DFT results

According to rev-vdW-DF2, gaseous RhC22H38N4 in the saturated vapor over solid Rh2(C11H19N2)4 (C11H19N2 has SMILES CC(C)(C)c1cc(C(C)(C)C)[n-]n1) (molecular solid, space group: C2/c, formula units per primitive cell: 2) (remark: this method missed its lab check on differences between like compounds; melting and decomposition are ignored; this method overstates metal-organics' vapor pressures, on average over tenfold; this functional's sublimation energies depend on the pseudopotentials) has an amount fraction at the temperature at which the equilibrium vapour pressure is 1 Torr of 3.6e-09.

According to rev-vdW-DF2, gaseous Al2(C4H11OSi)2(CH2SiMe3)4 in the saturated vapor over solid Al2(C4H11OSi)2(CH2SiMe3)4 (C4H11OSi has SMILES C[Si](C)(C)C[O-], CH2SiMe3 has SMILES C[Si](C)(C)[CH2-]) (hypothetical P-1 molecular crystal with 2 formula units in the primitive cell, packing taken from the Ga analog) (remark: this method missed its lab check on differences between like compounds; melting and decomposition are ignored; this method overstates metal-organics' vapor pressures, on average over tenfold; this functional's sublimation energies depend on the pseudopotentials) has an amount fraction at the temperature at which the equilibrium vapour pressure is 1 Torr of 1.

At the r²SCAN+rVV10//rev-vdW-DF2 level, gaseous MgC12H20N2 in the saturated vapor over solid Mg2(C8H11N2)2(tBu)2 (C8H11N2 has SMILES CC(C)N=Cc1ccc[n-]1) (molecular crystal, space group P-1, Z = 1 in the primitive cell) (remark: the same calculation in rev-vdW-DF2 missed its lab check on differences between like compounds; melting and decomposition are ignored) shows an amount fraction at the temperature at which the equilibrium vapour pressure is 1 Torr of 0.76.

At the rev-vdW-DF2 level, gaseous Mg2(C9H20NSi)4 in the saturated vapor over solid Mg2(C9H20NSi)4 (C9H20NSi has SMILES C[Si](C)(C)[N-]C1CCCCC1) (molecular crystal, space group P-1, Z = 1 in the primitive cell) (remark: this method missed its lab check on differences between like compounds; melting and decomposition are ignored; this method overstates metal-organics' vapor pressures, on average over tenfold; a very soft mode may overstate the entropy and pressure; this functional's sublimation energies depend on the pseudopotentials) shows an amount fraction at the temperature at which the equilibrium vapour pressure is 1 Torr of 0.0046.

According to rev-vdW-DF2, gaseous Al2(NHtBu)2(NMe2)4 in the saturated vapor over solid Al2(NHtBu)2(NMe2)4 (molecular solid, space group: P21/c, formula units per primitive cell: 2) (remark: this method missed its lab check on differences between like compounds; melting and decomposition are ignored; this method overstates metal-organics' vapor pressures, on average over tenfold; this functional's sublimation energies depend on the pseudopotentials) has an amount fraction at the temperature at which the equilibrium vapour pressure is 1 Torr of 1.

According to r²SCAN+rVV10//rev-vdW-DF2, gaseous ZnBr2 in the saturated vapor over solid ZnBr2 (framework structure, space group I41/acd, 16 formula units per primitive cell) (remark: the same calculation in rev-vdW-DF2 missed its lab check on differences between like compounds; melting and decomposition are ignored) has an amount fraction at the temperature at which the equilibrium vapour pressure is 1 Torr of 0.98.

At the PBE0-D4//rev-vdW-DF2 level, gaseous Be2Cl4 in the saturated vapor over solid BeCl2 (framework structure, space group I41/acd, Z = 16 per primitive cell) (remark: the same calculation in rev-vdW-DF2 missed its lab check on differences between like compounds; melting and decomposition are ignored) shows an amount fraction at the temperature at which the equilibrium vapour pressure is 1 Torr of 0.39.

According to r²SCAN+rVV10//rev-vdW-DF2, gaseous Mg4(OiPr)4(Me)4 in the saturated vapor over solid Mg4(OiPr)4(Me)4 (molecular solid, space group: P2/c, formula units per primitive cell: 2) (remark: the same calculation in rev-vdW-DF2 missed its lab check on differences between like compounds; melting and decomposition are ignored) has an amount fraction at the temperature at which the equilibrium vapour pressure is 1 Torr of 1.